orthorhombic Al27As17Cu9NSe18 (space group Pmm2, #25) / r2SCANh / mean atomic volume 21.7 Å³ per atom